Computed values

Task: estimate the RPBE//rev-vdW-DF2 result for CH3C(C)CC(CH)CH2* + O* -> CH2C(C)CC(CH)CH2* + OH* on Ru (10-15).
Answer: activation barrier from the separately adsorbed reactants 1.46 eV